Crystal	Case	Method	Remark	¹¹⁵In nuclear quadrupole coupling constant (C_Q) [MHz]
a-InGaZnO (In:Ga:Zn = 3:1:1)	In atom (bonded to 6 O at 2.05 to 2.45 Å), quenched structure 5, no defects	HSE06 on r²SCAN geometries	such values missed their lab check, which had only other elements; a learned potential made the glass	-420